DFT results

Task: estimate the rVV10 result for a neutral Se antisite on the Te site (SeTe) (site 1 of 4) in ordered Hf0.5Zr0.5SeTe in Pm (24-site supercell, all Δμ = 0 relative to the elemental phases).
Answer: defect formation energy -0.71 eV